{"compound": "film of TaB2(10-12) on CdTe(110)", "method": "r2SCAN+rVV10", "remark": "this method failed a lab check: work of separation", "work of interfacial separation [J m⁻²]": 1.80}
{"compound": "Ca3GaAs3", "space_group": "No. 62", "method": "DFT-HSE06", "calculated minimum vertical gap between the valence and conduction bands [eV]": 1.03, "calculated band gap with SOC [eV]": 0.95}
{"compound": "4H-SiC channel with a Hf0.3Ti0.7O2 dielectric", "method": "dielectric-dependent PBE0", "remark": "a learned potential made the glass", "calculated gate dielectric bandgap [eV]": 4.92}
{"compound": "CdBr2 on GaS", "method": "r2SCAN+rVV10", "interfacial binding energy (E_b) [meV/Å²]": 10.7, "van der Waals gap [Å]": 3.54, "interfacial dipole step ΔV [eV]": -0.0168}
{"compound": "Ta(110) on CaF2(111) (fluorite structure)", "method": "r2SCAN+rVV10 with HSE06 band edges", "electron barrier height [eV]": 3.18}
{"compound": "Au(111) bonded to Al-terminated LiAlO2(101)", "method": "r2SCAN+rVV10 with HSE06 band edges", "electron barrier height [eV]": 3.88}
{"compound": "Cr(110) bonded to corundum-structured Ga2O3(0001)", "method": "r2SCAN+rVV10", "remark": "this method failed a lab check: a work of adhesion's change between two substrates", "work of separation (WoS) [J m⁻²]": 1.84, "adhesion work (no more than twice the surface energy of the metal) [J m⁻²]": 1.84, "contact angle θ [deg]": 114}
{"compound": "film of Mo2N(001) on ZnSe(110)", "method": "r2SCAN+rVV10", "remark": "this method failed a lab check: work of separation", "work of interfacial separation [J m⁻²]": 1.40}
{"compound": "film of hexagonal MoS2(0001) on RbSmSe2(0001)", "method": "r2SCAN+rVV10", "work of interfacial separation [J m⁻²]": 0.304, "shortest film–substrate distance [Å]": 3.38, "interface dipole barrier [eV]": 2.80}
{"compound": "KCl(110)/Cu2O(110) heterostructure", "method": "r2SCAN+rVV10 with HSE06 band edges", "band offset VBM(KCl) − VBM(Cu2O) [eV]": -3.78, "band offset CBM(KCl) − CBM(Cu2O) [eV]": 0.865}
{"compound": "Au(111) bonded to B2O3(01−11)", "method": "r2SCAN+rVV10", "interlayer distance at the interface [Å]": 2.76}
{"compound": "film of Ni3Si(100) on Ag2SiS3(001)", "method": "r2SCAN+rVV10", "remark": "this method failed a lab check: work of separation", "work of interfacial separation [J m⁻²]": 1.88}
{"compound": "Cu(100) contact on Y2Ti2O7(100)", "method": "r2SCAN+rVV10 with HSE06 band edges", "remark": "this method failed a lab check: a barrier's change between two metals on one substrate", "electron barrier height [eV]": 1.36, "hole barrier height [eV]": 3.15}
{"compound": "RhGe/SiGe(001) stack", "method": "DFT-r2SCAN", "interfacial energy [J m⁻²]": 0.918}
{"compound": "Pnma LaInO3(001) on P-4m2 InGaAs2(100) [zincblende (110)]", "method": "r2SCAN+rVV10", "work of interfacial separation [J m⁻²]": 1.39, "shortest film–substrate distance [Å]": 1.88, "interface dipole barrier [eV]": -0.968}
{"compound": "gadolinium vanadate", "space_group": "No. 141", "method": "DFT-r2SCAN", "formation energy from the elements [eV atom⁻¹]": -3.25}
{"compound": "film of Au(110) on TiS3(001)", "method": "r2SCAN+rVV10", "shortest film–substrate distance [Å]": 2.52, "interface dipole barrier [eV]": 0.0845}
{"compound": "film of Se(10-10) on monoclinic BiVO4(110)", "method": "r2SCAN+rVV10", "work of interfacial separation [J m⁻²]": 0.324, "shortest film–substrate distance [Å]": 2.97, "interface dipole barrier [eV]": -0.145}
{"compound": "film of SrZnO2(100) on MoSe2(0001), fit 2", "method": "r2SCAN+rVV10", "work of interfacial separation [J m⁻²]": 0.370, "shortest film–substrate distance [Å]": 2.63, "interface dipole barrier [eV]": -0.114}
{"compound": "film of BiNbO4(100) on SrCaGe(101)", "method": "r2SCAN+rVV10", "work of interfacial separation [J m⁻²]": 2.34, "shortest film–substrate distance [Å]": 2.21, "interface dipole barrier [eV]": 1.83}
{"compound": "Fm-3m CoSi2(111) on R-3m Bi2Te3(0001)", "method": "r2SCAN+rVV10", "remark": "this method failed a lab check: work of separation", "work of interfacial separation [J m⁻²]": 0.543}
{"compound": "Mg2AsN3", "space_group": "No. 36", "method": "an optimally tuned hybrid (PBE-based, with a spin-orbit correction)", "calculated difference between the minimum direct gap and the fundamental gap with the optimally tuned hybrid functional [eV]": 0.10}
{"compound": "Pnnm CuSe2(010) on R-3m RbSmS2(10-14)", "method": "r2SCAN+rVV10", "remark": "this method failed a lab check: work of separation", "work of interfacial separation [J m⁻²]": 0.395}
{"compound": "film of NdSe(100) on ZnTe(100)", "method": "r2SCAN+rVV10", "shortest film–substrate distance [Å]": 3.04, "interface dipole barrier [eV]": -1.56}
{"compound": "film of ZnGeN2(100) on hexagonal GaN(10-10)", "method": "r2SCAN+rVV10", "work of interfacial separation [J m⁻²]": 3.99, "shortest film–substrate distance [Å]": 1.89, "interface dipole barrier [eV]": 0.166}
{"compound": "film of Mg3P2(110) on cubic HfO2(110)", "method": "r2SCAN+rVV10", "work of interfacial separation [J m⁻²]": 1.55, "shortest film–substrate distance [Å]": 1.94, "interface dipole barrier [eV]": 1.59}
{"compound": "film of SrPd2(111) on hexagonal MoS2(0001)", "method": "r2SCAN+rVV10", "remark": "this method failed a lab check: work of separation", "work of interfacial separation [J m⁻²]": 1.25}
{"compound": "film of PrCd(100) on KN3(001)", "method": "r2SCAN+rVV10", "remark": "this method failed a lab check: work of separation", "work of interfacial separation [J m⁻²]": 1.60}
{"compound": "TiMnFe4", "space_group": "No. 216", "method": "DFT-r2SCAN", "maximum atomic magnetic moment μ_max [μ_B]": 3.64, "saturation magnetic polarisation J_s [T]": 1.71, "magnitude of the spin polarisation P at the Fermi energy [%]": 69, "energy of the lowest non-ferromagnetic order relative to the ferromagnetic state [meV per magnetic atom]": 137}
{"compound": "Mo(110) bonded to Na2O(111)", "method": "r2SCAN+rVV10", "interlayer distance at the interface [Å]": 3.07}
{"compound": "film of tetragonal YSi2(103) on BaAg5(10-10)", "method": "r2SCAN+rVV10", "work of interfacial separation [J m⁻²]": 1.54, "shortest film–substrate distance [Å]": 2.41, "contact potential difference Φ(YSi2) − Φ(BaAg5) [eV]": 0.410}
{"compound": "Al(100) contact on PdP2O6(210)", "method": "r2SCAN+rVV10 with HSE06 band edges", "remark": "this method failed a lab check: a barrier's change between two metals on one substrate", "electron barrier height [eV]": 3.04, "hole barrier height [eV]": 0.916}